First-principles data

crystal; symmetry; system; functional; result
HfV3O8; No. 12; -; revTPSS; "density of states N(E) averaged over approximately EF ± 0.4 eV 0.469 states/eV per atom; near-EF spin polarization 98.28 %; largest local spin magnetic moment μ_spin 1.068 μB"
α-tetrathiafulvalene (C6H4S4); -; (001) plane strained biaxially by +1.5%, remaining dimensions unchanged; r2SCANh; calculated direct band gap 2.163 eV